First-principles data

Crystal, Space group, Case, Functional, Remark, Result
Zr2NbFe2, "Immm, orthorhombic", -, DFT (r2SCAN), -, density of states N(E) averaged over approximately EF ± 0.2 eV 0.918 states/eV per atom
Pt2SeO, "P4/mmm, tetragonal", -, MACE-MPA-0 (machine-learned potential), without LO-TO splitting, highest Γ-point phonon frequency 212 cm^-1
UAg2Si2, "P4/nmm, tetragonal", -, PET-OMat-S (machine-learned potential), -, lowest optical phonon frequency at Γ (imaginary shown as negative) -75.60 cm^-1
cubic silver tantalate, -, in the unit cell of KTaO3, BLYP, -, elastic tensor component C44 66.32 GPa; isotropic Poisson ratio (VRH) 0.287; polycrystalline longitudinal sound velocity 5.924 km/s; transverse wave speed cT in a polycrystalline solid 3.239 km/s; θD from elastic constants 453.2 K
In2Al4PSb5, "Cm, monoclinic", biaxially strained by -1.2% in the (001) plane, hybrid DFT (HSE06), -, maximum distance from P to its first-shell neighbors 2.594 Å; εzz (z normal to the (001) plane) 0.667 %
In3B2SbAs4, Imm2, -3.6% uniaxial strain along [100], SG4, -, theoretical band gap 0.00 eV
double perovskite strontium aluminum niobate, -, biaxially strained by +1.5% in the (111) plane, r²SCAN+rVV10, -, volume 12.0 Å3/atom
cadmium(II) selenide, "Fm-3m, cubic", -, WC, -, density of states N(E) averaged over approximately EF ± 0.2 eV 0.316 states/eV per atom; average Fermi velocity 4.233 10⁵ m/s
SrBaO4, "C2/m, monoclinic", -, MACE-MPA-0 (machine-learned potential), without LO-TO splitting, highest Γ-point phonon frequency 900 cm^-1
TaNbW4, "C2/m, monoclinic", -, DFT (r2SCAN), -, volume 16.5 Å3/atom
MgCd2Zn2O5, "P1, triclinic", biaxially strained by -2% in the (001) plane, DFT (PBEsol), doubtful: it relaxed to a cell whose proportions differ from the given one's by over 8%, hole conductivity effective mass (directional harmonic mean) 0.343 m_0; strain energy per atom 2.849 meV atom⁻¹; mean in-plane stress σ∥ (positive = tensile) -1.725 GPa
Hf4NbC4, I4/m, -2% biaxial strain in the (001) plane, DFT (PBEsol), -, density of states N(E) averaged over approximately EF ± 0.2 eV 0.452 states/eV per atom; strain energy per atom 16.87 meV atom⁻¹; mean in-plane stress σ∥ (positive = tensile) -10.39 GPa
Sc2N, "P63mc, hexagonal", -, PET-OMat-S (machine-learned potential), -, volume 16.2 Å3/atom
Ca3YNP2, "Immm, orthorhombic", +1.5% [001] uniaxial strain, PET-OMat-S+D3(BJ) (machine-learned potential), -, volume 21.9 Å3/atom
RuPd4IrSi3, "Amm2, orthorhombic", -, DFT (r2SCAN), -, bulk modulus 202 GPa
SrVMnP2, "I-4m2, tetragonal", -, DFT (r2SCAN), doubtful, net magnetic moment μ 0.40 μB/atom